Simulation summary

Task: estimate the r2SCANh result for Re2B (P-3m1).
Answer: ΔEf 0.07 eV/atom

Q: What does rev-vdW-DF2 give for tetragonal SrPdN (P4₂/mmc, #131)?
A: The ΔEf is -0.63 eV/atom.

Q: What does r2SCAN+rVV10 give for monoclinic Mn₃As₂ (P2₁/m, #11)?
A: The ΔEf is -0.37 eV/atom.

Q: What does r²SCAN give for cubic Au₂GaAl₃ (Pn3̄m, #224)?
A: The ΔEf is -0.42 eV/atom.

Q: What does r²SCAN give for trigonal Li₃AcBi₂ (P3̄m1, #164)?
A: The ΔEf is -0.88 eV/atom.

Task: estimate the optB86b-vdW result for orthorhombic SbSeI (antimony selenoiodide) (Pnma, #62).
Answer: ΔEf -0.33 eV/atom
Measurements on SbSeI (Pnma) find a formation enthalpy of -22.3 kcal/mol (vapour pressure measurement).

Task: estimate the r²SCAN result for CsCl-type LaCd (Pm3̄m, #221) (no spin).
Answer: ΔEf -0.37 eV/atom

Task: estimate the r²SCAN result for cubic Li₃Au (Fm3̄m, #225).
Answer: ΔEf -0.39 eV/atom